Calculated properties

We ran DFT-LDA on ordered In0.5Ga0.25Al0.25N (space group #156) (remark: doubtful: it includes the strain energy of another functional's geometry) and found that its heat of formation is -0.78 eV per atom.
When NbWS3Te (space group Pm) is calculated with PBE+D3(BJ), the heat of formation is -0.82 eV per atom.
We ran DFT (r2SCAN) on B2NP (space group P-3m1) (remark: doubtful: it includes the strain energy of another functional's geometry) and found that its heat of formation is -0.25 eV per atom.
When ordered Hf0.5Zr0.5Mo0.5W0.5O4 (space group #3) is calculated with DFT-LDA (remark: doubtful: it includes the strain energy of another functional's geometry), the heat of formation is -2.83 eV per atom.
We ran MACE-MPA-0 (machine-learned potential) on Pb3S2Te2Zn (space group #123) and found that its heat of formation is -0.32 eV per atom.
We ran SCAN on V4GaS8 (space group F-43m) (remark: doubtful: it includes the strain energy of another functional's geometry) and found that its heat of formation is -1.13 eV per atom.
We ran SevenNet-0 (machine-learned potential) on ordered CuAl0.5Ga0.5Se2 (space group #164) and found that its heat of formation is -0.35 eV per atom.
When ordered In0.5Al0.5N (space group #160) is calculated with PET-OMAD-S (machine-learned potential), the heat of formation is -0.64 eV per atom.
When O3Sb2 (space group #132) is calculated with DFT (r2SCAN), the heat of formation is -1.09 eV per atom. Experimentally, O3Sb2 (phase not stated) has a formation enthalpy of -165.4 kcal/mol (291 K).
When ordered Na0.5Li0.5C (space group #44) is calculated with DFT (PBEsol), the heat of formation is 0.25 eV per atom.
We ran vdW-DF-C09 on MnS3Sb (space group #148) (remark: doubtful: it includes the strain energy of another functional's geometry) and found that its heat of formation is -0.53 eV per atom.
We ran DFT (PBEsol) on lithium chromium oxide (Li2CrO2) (space group #164) and found that its heat of formation is -1.51 eV per atom.